Simulation summary

- NbOI2-structured monolayer NbOBr2, biaxially strained by +4%, initialized in a polar state and then relaxed: HSE06 on r²SCAN+rVV10 geometries (remark: not checked against measurements) in-plane component of the 2D polarization 212 pC/m, cation effective charge over the full polar displacement 8.2 e